DFT results

rev-vdW-DF2 predicts that GeSi2S (Cm) (at 1.5 GPa) has a density of states within about 0.4 eV of the Fermi level of 0.197 states/eV per atom.
PBE predicts that Cu2BiSb (P-6m2) has a lattice constant a of 4.310 Å, a lattice constant c of 5.167 Å, a density of 9.149 g/cm³, a mean distance to the nearest neighbour of 2.655 Å, a shortest distance from Sb to its first shell of neighbours of 2.786 Å and a longest distance from Sb to its first shell of neighbours of 2.786 Å.